First-principles data

Compound & Case & Theory & Remark & Result \\
\hline
Cu$_{2}$O(100) slab with 5.6 bridge-bonded OH per nm² (native Cu oxide model) & reaction O-H* + Ru(tmm)(CO)3 → O-Ru(CO)3(tmm·H)* (Ru(tmm)(CO)3 = tricarbonyl(trimethylenemethane)ruthenium) at a full inhibitor layer of 3-hexyne (bound by hexyne + H* → C6H11*; 2.8 per nm²), less one molecule per cell,, at a gas pressure of 10 Pa, in a 1.43 nm² simulation cell & transition-state theory on rev-vdW-DF2//r2SCAN+rVV10 & not checked against measurements; the product can fall back, so it assumes a further step that takes 1 s; with estimated vibrations & base-10 logarithm of the per-site net rate in s⁻¹ at 150 °C, assuming no competing reactions -18.0; base-10 logarithm of the per-site net rate in s⁻¹ at 250 °C, assuming no competing reactions -17.2; base-10 logarithm of the per-site net rate in s⁻¹ at 350 °C, assuming no competing reactions -16.7 \\
amorphous Al2O3 with 7.2 OH per nm² & reaction O-H* + Ru(EtCp)2 → O-Ru(EtCp)* + EtCpH (Ru(EtCp)2 = bis(ethylcyclopentadienyl)ruthenium) at a full inhibitor layer of ethanol (bound by EtOH + OH* → C2H5O* + H2O; 5.4 per nm²), 1.11 nm² cell, gas at 10 Pa & transition-state theory on optB88-vdW//r2SCAN+rVV10 & not checked against measurements; a higher saddle may lie on the way; from a constrained structure, not a true saddle; one patch of a glass that a learned potential made; the slab has a lower form; with estimated vibrations & base-10 logarithm of the per-site net rate in s⁻¹ at 150 °C, assuming no competing reactions -43.4; base-10 logarithm of the per-site net rate in s⁻¹ at 250 °C, assuming no competing reactions -35.6; base-10 logarithm of the per-site net rate in s⁻¹ at 350 °C, assuming no competing reactions -30.3 \\
amorphous SiO$_{2}$ with 4.1 OH per 100 Å² of surface & reaction [C2H3O2]* + Ru(chd)(CO)3 → [C2H3O2]Ru(chd)(CO)2* + CO (Ru(chd)(CO)3 = tricarbonyl(1,3-cyclohexadiene)ruthenium) at a full inhibitor layer of acetic acid (bound by AcOH + OH* → C2H3O2* + H2O; 3.4 per nm²), less one molecule per cell,, at a gas pressure of 10 Pa, in a 1.45 nm² simulation cell & transition-state theory on r2SCAN+rVV10 & not checked against measurements; from a constrained structure, not a true saddle; one patch of a glass that a learned potential made; the slab has a lower form; with estimated vibrations & base-10 logarithm of the per-site net rate in s⁻¹ at 150 °C, assuming no competing reactions -13.4; base-10 logarithm of the per-site net rate in s⁻¹ at 250 °C, assuming no competing reactions -10.8; base-10 logarithm of the per-site net rate in s⁻¹ at 350 °C, assuming no competing reactions -9.1 \\
Ru (0001), bare & reaction [C5H6O2]H* + RuCp2 → [C5H6O2]Ru(C5H5)* + CpH (RuCp2 = bis(cyclopentadienyl)ruthenium) at a full inhibitor layer of acetylacetone (enol) (bound by Hacac → C5H7O2* + ½ H2; 2.5 per nm²), at a gas pressure of 10 Pa, in a 1.57 nm² simulation cell & transition-state theory on optB88-vdW//r2SCAN+rVV10 & not checked against measurements; the product can fall back, so it assumes a further step that takes 1 s; with estimated vibrations & base-10 logarithm of the per-site net rate in s⁻¹ at 150 °C, assuming no competing reactions -20.3; base-10 logarithm of the per-site net rate in s⁻¹ at 250 °C, assuming no competing reactions -16.2; base-10 logarithm of the per-site net rate in s⁻¹ at 350 °C, assuming no competing reactions -13.1 \\
a-Si$_{3}$N$_{4}$ with 4.3 NH$_{2}$/nm² and 4.3 NH/nm² & reaction N-H* + HfCp2Cl2 → N-Hf(C5H5)2Cl* + HCl (HfCp2Cl2 = dichlorobis(cyclopentadienyl)hafnium) at a full inhibitor layer of acetic acid (bound by AcOH + NH2* → C2H3O2* + NH3; 4.3 per nm²), at a gas pressure of 10 Pa, in a 1.16 nm² simulation cell & transition-state theory on ωB97M-V//r2SCAN+rVV10 & not checked against measurements; a higher saddle may lie on the way; a spectator ligand has slipped on or left its metal; its edge-sharing tetrahedra may be unusually reactive; one patch of a glass that a learned potential made; the slab has a lower form; with estimated vibrations & base-10 logarithm of the per-site net rate in s⁻¹ at 150 °C, assuming no competing reactions -36.0; base-10 logarithm of the per-site net rate in s⁻¹ at 250 °C, assuming no competing reactions -29.6; base-10 logarithm of the per-site net rate in s⁻¹ at 350 °C, assuming no competing reactions -25.2 \\
W (110), bare & reaction Ru(tmm)(CO)3 → C7H5O3Ru* + H* (by C-H scission; Ru(tmm)(CO)3 = tricarbonyl(trimethylenemethane)ruthenium) at a full inhibitor layer of (dimethylamino)trimethylsilane (bound by SiMe3(NMe2) → SiC5H14N* + ½ H2; 2.0 per nm²), less one molecule per cell,, at a gas pressure of 10 Pa, in a 1.48 nm² simulation cell & transition-state theory on r2SCAN+rVV10 & not checked against measurements; with estimated vibrations & base-10 logarithm of the per-site net rate in s⁻¹ at 150 °C, assuming no competing reactions 4.2; base-10 logarithm of the per-site net rate in s⁻¹ at 250 °C, assuming no competing reactions 4.2; base-10 logarithm of the per-site net rate in s⁻¹ at 350 °C, assuming no competing reactions 4.1 \\
amorphous HfO$_{2}$ with 6.7 OH per 100 Å² of surface & reaction FC6H4NH2 → FC6H4NH2* (which only swaps a proton with the surface), at a gas pressure of 10 Pa, in a 1.19 nm² simulation cell & transition-state theory on ωB97M-V//r2SCAN+rVV10 & r2SCAN+rVV10 missed its lab check on sticking probabilities; a lower path may exist; one patch of a glass that a learned potential made; other bonds change too; the product can fall back, so it assumes a further step that takes 1 s; the saddle may be that of another motion; the step only swaps a proton, and leaves the molecule whole & base-10 logarithm of the per-site net rate in s⁻¹ at 150 °C, assuming no competing reactions -1.2; base-10 logarithm of the per-site net rate in s⁻¹ at 250 °C, assuming no competing reactions -0.7; base-10 logarithm of the per-site net rate in s⁻¹ at 350 °C, assuming no competing reactions -2.8; base-10 logarithm of the per-site net rate in s⁻¹ at 450 °C, assuming no competing reactions -4.3 \\
amorphous Ta2O5 with 4.7 OH per nm² & reaction C5H7O2* + H2 → Hacac + H* at a full inhibitor layer of acetylacetone (enol) (bound by Hacac + OH* → C5H7O2* + H2O; 3.1 per nm²), 1.27 nm² cell, gas at 10 Pa & transition-state theory on ωB97M-V//r2SCAN+rVV10 & r2SCAN+rVV10 missed its lab check on layers' densities and losses; one patch of a glass that a learned potential made; the loss may only thin the layer; the slab has a lower form & base-10 logarithm of the per-site net rate in s⁻¹ at 150 °C, assuming no competing reactions -18.1; base-10 logarithm of the per-site net rate in s⁻¹ at 250 °C, assuming no competing reactions -12.9; base-10 logarithm of the per-site net rate in s⁻¹ at 350 °C, assuming no competing reactions -9.4; base-10 logarithm of the per-site net rate in s⁻¹ at 450 °C, assuming no competing reactions -7.0 \\
bare TiN(100) & reaction [C4H9S]* + MoOCl4 → Cl* + [C4H9S]MoOCl3* at a full inhibitor layer of butanethiol (bound by BuSH → C4H9S* + ½ H2; 5.6 per nm²), less one molecule per cell,, 1.78 nm² cell, gas at 10 Pa & transition-state theory on optB88-vdW//r2SCAN+rVV10 & not checked against measurements; from a constrained structure, not a true saddle; in the adsorbed product the ligand only bridges to the surface; other bonds change too; the adsorbed precursor is ionized, so this holds only at about one per cell; the product can fall back, so it assumes a further step that takes 1 s; the reference layer relaxed to a lower form; the top may be a constrained point on the way into the layer; with estimated vibrations & base-10 logarithm of the per-site net rate in s⁻¹ at 250 °C, assuming no competing reactions -1.7; base-10 logarithm of the per-site net rate in s⁻¹ at 400 °C, assuming no competing reactions -4.6; base-10 logarithm of the per-site net rate in s⁻¹ at 550 °C, assuming no competing reactions -6.3 \\
Mo (110), bare & reaction [C5H7O2]* + MoOF4 → F* + [C5H7O2]MoOF3* at a full inhibitor layer of acetylacetone (enol) (bound by Hacac → C5H7O2* + ½ H2; 3.3 per nm²), at a gas pressure of 10 Pa, in a 1.54 nm² simulation cell & transition-state theory on optB88-vdW//r2SCAN+rVV10 & not checked against measurements; each molecule is taken to wait as the bound ion; from a constrained structure, not a true saddle; the adsorbed precursor is ionized, so this holds only at about one per cell; the product can fall back, so it assumes a further step that takes 1 s; with estimated vibrations & base-10 logarithm of the per-site net rate in s⁻¹ at 250 °C, assuming no competing reactions -6.3; base-10 logarithm of the per-site net rate in s⁻¹ at 400 °C, assuming no competing reactions -7.8; base-10 logarithm of the per-site net rate in s⁻¹ at 550 °C, assuming no competing reactions -8.8 \\
bare Cu(111) & reaction AlMe3 → C3H8Al* + H* (by C-H scission; AlMe3 = trimethylaluminium), 0.88 nm² cell, gas at 10 Pa & transition-state theory on r2SCAN+rVV10 & this method missed its lab check on sticking probabilities; assumes that the H is carried off & base-10 logarithm of the per-site net rate in s⁻¹ at 150 °C, assuming no competing reactions 1.7; base-10 logarithm of the per-site net rate in s⁻¹ at 250 °C, assuming no competing reactions 1.4; base-10 logarithm of the per-site net rate in s⁻¹ at 350 °C, assuming no competing reactions 1.2; base-10 logarithm of the per-site net rate in s⁻¹ at 450 °C, assuming no competing reactions 1.0 \\
Si(100)-p(2×2) (bare surface, buckled dimers) & reaction SiH3Cl → SiH3* + Cl*, at a gas pressure of 10 Pa, in a 1.18 nm² simulation cell & transition-state theory on r2SCAN+rVV10 & this method missed its lab check on sticking probabilities; a lower path may exist; with estimated vibrations & base-10 logarithm of the per-site net rate in s⁻¹ at 150 °C, assuming no competing reactions 3.6; base-10 logarithm of the per-site net rate in s⁻¹ at 250 °C, assuming no competing reactions 3.1; base-10 logarithm of the per-site net rate in s⁻¹ at 350 °C, assuming no competing reactions 2.7; base-10 logarithm of the per-site net rate in s⁻¹ at 450 °C, assuming no competing reactions 2.5 \\
bare WC(0001), ending in W & reaction Ru(EtCp)2 → C14H17Ru* + H* (by C-H scission; Ru(EtCp)2 = bis(ethylcyclopentadienyl)ruthenium) at a full inhibitor layer of aniline (bound by aniline → C6H6N* + ½ H2; 3.4 per nm²), less one molecule per cell,, at a gas pressure of 10 Pa, in a 0.88 nm² simulation cell & transition-state theory on rev-vdW-DF2//r2SCAN+rVV10 & not checked against measurements; assumes that the H is carried off; crowded by its periodic images; with estimated vibrations & base-10 logarithm of the per-site net rate in s⁻¹ at 150 °C, assuming no competing reactions 4.2; base-10 logarithm of the per-site net rate in s⁻¹ at 250 °C, assuming no competing reactions 4.1; base-10 logarithm of the per-site net rate in s⁻¹ at 350 °C, assuming no competing reactions 4.1 \\
OH-terminated a-WO$_{3}$ (4.1 OH/nm²) as a model for tungsten native oxide & reaction Ru(dmbd)(CO)3 → C9H9O3Ru* + H* (by C-H scission; Ru(dmbd)(CO)3 = tricarbonyl(2,3-dimethylbutadiene)ruthenium), at a gas pressure of 10 Pa, in a 1.46 nm² simulation cell & transition-state theory on rev-vdW-DF2//r2SCAN+rVV10 & this method missed its lab check on sticking probabilities; one patch of a glass that a learned potential made; the product can fall back, so it assumes a further step that takes 1 s; with estimated vibrations & base-10 logarithm of the per-site net rate in s⁻¹ at 150 °C, assuming no competing reactions -26.4; base-10 logarithm of the per-site net rate in s⁻¹ at 250 °C, assuming no competing reactions -24.2; base-10 logarithm of the per-site net rate in s⁻¹ at 350 °C, assuming no competing reactions -22.8; base-10 logarithm of the per-site net rate in s⁻¹ at 450 °C, assuming no competing reactions -21.7 \\
amorphous MoO$_{3}$ slab with a surface OH density of 4.1 per nm², modeling the native oxide on molybdenum & reaction O-H* + Ru(EtCp)(NC4H4) → O-Ru(EtCp)* + pyrrole (Ru(EtCp)(NC4H4) = (ethylcyclopentadienyl)(pyrrolyl)ruthenium), at a gas pressure of 10 Pa, in a 1.46 nm² simulation cell & transition-state theory on r2SCAN+rVV10 & this method missed its lab check on sticking probabilities; an upper limit; from a constrained structure, not a true saddle; one patch of a glass that a learned potential made; with estimated vibrations & base-10 logarithm of the per-site net rate in s⁻¹ at 150 °C, assuming no competing reactions 4.2; base-10 logarithm of the per-site net rate in s⁻¹ at 250 °C, assuming no competing reactions 4.1; base-10 logarithm of the per-site net rate in s⁻¹ at 350 °C, assuming no competing reactions 3.9; base-10 logarithm of the per-site net rate in s⁻¹ at 450 °C, assuming no competing reactions 3.4 \\